HSE06 run on H at an interstitial site in amorphous In-Ga-Zn oxide (In:Ga:Zn = 1:3:2 at. ratio), 168-atom supercell, sample 6, E_F at the CBM, referenced to ½H2 (remark: a learned potential made the glass; not checked against measurements) finished: formation energy of the energetically most favourable site, charge +1 = -0.51 eV, energy of formation at the most favourable site (charge -1, only the hydride included at -1) = 0.42 eV, minimum formation energy across sites in the -1 charge state (O–H configuration with two electrons trapped nearby) = 0.10 eV
DD-PBE0 run on oxygen vacancy in amorphous gallium–zinc oxide (Ga:Zn atomic ratio 5:1), 174-atom supercell, sample 3, E_F at the CBM, referenced to ½O2 (remark: a learned potential made the glass; not checked against measurements; corrected for the glass's own relaxation) finished: formation energy of the energetically most favourable site, charge +2 = 4.23 eV